[r2SCAN+rVV10] a-LaAlO₃, reaction Al-O + H2O → Al-OH + H-O of one molecule with one Al-O bond, at one 1.76 Å bond picked for a low transition state and for a low product, with the attacked Al bonded to 4 O, and the leaving O to 2 Al and 1 La at angles of 95° and 121° to the bond, at the transition state (remark: a learned potential made the glass; other bonds change too; the attacked bond doesn't fully break): Bader charge of the attacked Al = 2.47 e, Bader charge of the leaving O = -1.57 e, Bader charge of the molecule's O = -1.38 e, Bader charge of the transferred H = 0.64 e
[r2SCAN+rVV10] amorphous Al2SiO5, reaction Al-O + HCl → Al-Cl + H-O of one molecule with one Al-O bond, at one 1.91 Å bond picked as typical, with the attacked Al bonded to 6 O, and the leaving O to 3 Al at angles of 95° and 164° to the bond, in the product (remark: a learned potential made the glass; other bonds change too; the molecule falls apart with no barrier): Bader charge of the attacked Al = 2.52 e, Bader charge of the leaving O = -1.49 e, Bader charge of the molecule's Cl = -0.83 e, Bader charge of the transferred H = 0.63 e